With PBE+D3(BJ), we obtain for a 2D sheet of CuAl2S4 a lattice constant a of 3.543 Å, a mean distance to the nearest neighbour of 2.256 Å and a height between the outermost atoms of 9.141 Å.